DFT results

| Compound | Symmetry | Case | Functional | Result |
|---|---|---|---|---|
| wurtzite GaN | P63mc | Al on Ga's site next to Zn on Ga's site, charge 0, spin 1/2, about C1 symmetry, nucleus: Ga with 4 N at 1.93 to 1.96 Å, 1.95 Å from the atom with the most spin, the highest in isotropic coupling's size of 3 such | HSE06 | quadrupole coupling eQVzz/h of ⁶⁹Ga 13.3 MHz; field-gradient asymmetry η 0.39; net spin on the atom (in its Voronoi cell) -0.006 electrons; net s spin on the atom (in its PAW sphere) -0.005 electrons; net p spin on the atom (in its PAW sphere) -0.008 electrons; net d spin on the atom (in its PAW sphere) 0.008 electrons |
| monoclinic Ga2O3 | - | Ca-Li pair (Ca_Ga–Li_Ga), charge 0, spin 1/2, on the Ga site with 4 O at a mean 1.84 Å and the Ga site with 6 O at a mean 2.00 Å, about C1 symmetry, nucleus: Ga with 6 O at 1.92 to 2.18 Å, 2.18 Å from the atom with the most spin | DD-PBE0 on HSE06 geometries | quadrupole coupling eQVzz/h of ⁶⁹Ga 19.1 MHz; net spin on the atom (in its Voronoi cell) -0.001 electrons |